Task: estimate the PBEsol result for Zn₂SnSiAs₄ in I4̄2m.
Answer: lowest zone-center optical phonon frequency (negative if imaginary) 63.55 cm⁻¹

Task: estimate the SevenNet-l3i5 (machine-learned potential) result for Zr4TeSe3 in I4mm.
Answer: formation energy -1.13 eV atom⁻¹

Task: estimate the mTASK result for barium yttrium tantalate in C2/m (remark: doubtful).
Answer: hole conductivity effective mass (directional harmonic mean) 3.810 m_e

Task: estimate the MACE-MPA-0+D3(BJ) (machine-learned potential) result for In₃Ga₄P₆As in R3m (+1.5% biaxial strain parallel to (0001)).
Answer: lowest zone-center optical phonon frequency (negative if imaginary) 32.47 cm⁻¹